Calculated properties

GaN(110) [F-43m] deposited on ZnAl2O4(110) [Fd-3m]
functional: r²SCAN+rVV10
separation work: 1.78 J/m²
shortest nearest-neighbor distance across the interface: 1.83 Å
interfacial dipole shift: -0.348 eV

Fm-3m HfN(100) on P-3m1 ZrSe2(0001)
functional: r²SCAN+rVV10
remark: this method failed a lab check: work of separation
separation work: 1.64 J/m²

Pnma SrNbO3(101) on Pm-3m UO3(100), fit 3
functional: r²SCAN+rVV10 with HSE06 band edges
remark: this method failed a lab check: a barrier's change between two metals on one substrate
n-type barrier height: 0.343 eV
p-type barrier height: 1.99 eV

CdSe(110) [F-43m] deposited on Gd2Sn2O7(110) [Fd-3m]
functional: r²SCAN+rVV10
separation work: 0.506 J/m²
shortest nearest-neighbor distance across the interface: 2.18 Å
interfacial dipole shift: 0.400 eV